Calculations on MnCu4In [F-43m] (+3% uniaxial strain along [110]) with r2SCAN meta-GGA (remark: without LO-TO splitting) yield a highest zone-center phonon of 323 cm⁻¹.
With DFT (PBEsol), we obtain for Mg₃CdO₄ [Cmmm] (remark: without LO-TO splitting) a highest zone-center phonon of 569 cm⁻¹.
Calculations on CdCrF6 [R-3] (on the lattice of ZnCrF6) with PET-OMat-S (machine-learned potential) (remark: without LO-TO splitting) yield a highest zone-center phonon of 615 cm⁻¹.
Calculations on Cs₂H₂FBr₃ [Fmm2] (same cell size and shape as Cs₂H₂FCl₃) with PET-MAD-S 1.6+D3(BJ) (machine-learned potential) (remark: without LO-TO splitting) yield a highest zone-center phonon of 2941 cm⁻¹.